| Compound | Space group | Case | Theory | Remark | Result |
|---|---|---|---|---|---|
| AlN(10$\bar{1}$0)-supported Pd_2 cluster (bare support) | - | lowest-lying isomer found, unreacted with the support | DFT (PBEsol) | the same calculation in r2SCAN+rVV10 missed its lab check | −E$_{form}$ per atom of the adsorbed cluster, relative to isolated adatoms (positive = stable) 0.21 eV; energy cost of splitting off one atom as an isolated adatom 0.41 eV; formation energy per metal atom (reference: bulk metal) 1.18 eV; cluster binding energy per atom with respect to atoms in vacuum (> 0 if bound) 3.27 eV |
| Zn on Al's site near the interface of amorphous Al2O3 on amorphous InGaZn4O7 | - | 0.9 Å into the amorphous Al2O3 from interface 1, at a site bonded to 4 O | r2SCAN meta-GGA | one site in one model; the glass itself may hold the carrier; the same calculation in HSE06 missed its lab check | (0/-1) charge transition level above the a-InGaZn$_{4}$O$_{7}$ VBM 0.05 eV |
| Ni(iPr-amd)2 adsorbed on Ni/Si-terminated NiSi(111) precovered with 2.6 H per nm² | - | 1.54 nm² cell, iPr-amd: N,N'-diisopropylacetamidinate | rev-vdW-DF2 | the surface itself rearranges; the layer rearranges into a higher form than its reference, and a lower one may exist | largest C-N bond length inside the adsorbate 1.50 Å |
| elementary step HCHO* + * → CH$_{2}$* + O* on Cu(111) | - | - | harmonic transition-state theory on RPBE//rev-vdW-DF2 | - | 300 °C reverse rate constant per site at unit coverages, log10(k/s⁻¹) 5.7; base-10 logarithm of the reactive sticking coefficient at 300 °C -19.7 |
| the gas-phase reaction VCl3(NiPr2) → VCl3 + NiPr2 | - | - | PBE0-D3(BJ) | - | d(V-N) to the leaving ligand in the reactant 1.781 Å; Σ(Wiberg-Mayer bond orders) to the leaving ligand 1.26; relaxed force constant of the dissociating bond 377 N/m; QTAIM charge of the leaving ligand in the reactant -0.17 e; vertical electronic dissociation energy (unrelaxed fragments) 320 kJ mol⁻¹ |
| the gas-phase reaction [B(NHtBu)3]2 → 2 B(NHtBu)3 | - | - | ωB97M-V//PBE0-D3(BJ) | not checked against measurements; a species has a lower, rearranged form; the dimer is a loose pair | dissociation enthalpy at 298 K 35.7 kJ mol⁻¹; free energy change ΔG for the reaction at 298 K, 1 bar -25 kJ mol⁻¹; free energy change ΔG for the reaction at 500 K, 1 bar -71 kJ mol⁻¹; free energy change ΔG for the reaction at 700 K, 1 bar -117 kJ mol⁻¹ |
| Al$_{7}$ScN$_{8}$ | Cm | La-for-Al substitution, ordered alloy, Wyckoff position 2a, coordinated by 4 N at an average distance of 1.91 Å, chemical potentials referenced to the elemental phases | r2SCAN with HSE06 band edges | not converged with the cell's size; not checked against measurements | formation energy with the Fermi level at midgap 2.51 eV; equilibrium charge state for a mid-gap Fermi level 0.00 e |
| Ru(0001), with a quarter layer of O in hcp hollows (2×2) | - | surface Ru atom (bonded to H and 9 Ru; 1.2 Å below the adsorbate-free surface's top heavy atom) beside intact adsorbed NEt3, coverage 0.99 per nm² | r2SCAN on r2SCAN+rVV10 geometries | - | Q$_{Bader}$ of Ru (ground state) -0.01 e; Bader charge of Ru with the core hole (hole charge included) -0.29 e |
| a-InGaZnO$_{4}$ (low density, 4.75 g/cc) | - | Zn atom (bonded to 4 O; 3.95 Å from the defect) at an O vacancy (charge 0; the missing O was bonded to 2 In and 1 Ga; nearest metals Ga at 1.6 Å, In at 1.8 Å, In at 2.4 Å, Ga at 3.4 Å and In at 3.6 Å) | LAK on r2SCAN geometries | such values missed their lab check; a learned potential made the glass | ⁶⁷Zn C_Q -19.5 MHz |
| SiO$_{2}$-capped Si$_{0.75}$Ge$_{0.25}$(001) pseudomorphically strained to silicon | - | Si atom (bonded to 4 O at 1.59 to 1.61 Å; 6.1 Å into the amorphous SiO2 from the interface) in a stack | PBEsol ΔSCF on HSE06 geometries | atoms' shifts narrowly missed their lab check; one small model of the interface; the alloy is an ordered stand-in; the frozen core made Si's shifts 12% too large in test molecules; includes this model's interface dipole | Si 2p binding energy shift relative to the average inside the Si$_{0.75}$Ge$_{0.25}$ layer 3.79 eV; initial-state component of the silicon 2p chemical shift from the mean peak position inside the Si$_{0.75}$Ge$_{0.25}$ 1.32 eV; Si 2p final-state shift vs. the mean BE inside the Si$_{0.75}$Ge$_{0.25}$ layer 2.47 eV |
| bare silicon (001) surface with a 2×1 reconstruction | - | band of the wag of BH2 bonded to Si (one mode per cell) at the reacting site after the step BH3(g) → BH2* + H* (at the two atoms of one dimer (bare Si and bare Si)), 2.4 nm² supercell | rev-vdW-DF2 | the product may have lower forms | harmonic frequency 822 cm-1 |
| H loss from cyclic C(CHC)CHCHCHCH* to cyclic C(CHC)CCHCHCH* and adsorbed H on Al-terminated RuAl(100) | - | - | rev-vdW-DF2 | this method missed its lab check; the program warned about an electronic state | activation barrier relative to the adsorbed reactant 1.48 eV |